Simulation summary

Task: estimate the transition-state theory on optB88-vdW//r²SCAN+rVV10 result for the reaction Mo(MeCp)(CO)2(NO) → O* + C8H7MoNO2* (Mo(MeCp)(CO)2(NO) = dicarbonyl(methylcyclopentadienyl)(nitrosyl)molybdenum) at a full inhibitor layer of butanethiol (bound by BuSH → C4H9S* + ½ H2; 6.1 per nm²), less one molecule per cell, on clean W(110) surface (supercell area 1.48 nm², p_gas = 10 Pa) (remark: not checked against measurements; from a constrained structure, not a true saddle; the inhibitors move aside, over an unknown barrier; the reference layer relaxed to a lower form; the top may be a constrained point on the way into the layer; with estimated vibrations).
Answer: log10 of the rate constant of the reaction from the adsorbed state in s⁻¹ (250 °C) -7.9